1. bare a-HfO2, reaction Mo(PhEt)2 → Mo(PhEt)* + PhEt (Mo(PhEt)2 = bis(ethylbenzene)molybdenum), in-plane cell area 1.19 nm²: ωB97M-V//r2SCAN+rVV10 (remark: r2SCAN+rVV10 missed its lab check on barriers; a higher saddle may lie on the way; a lower path may exist; an unconfirmed saddle; one patch of a glass that a learned potential made) ΔE‡ relative to the separated reactants 0.27 eV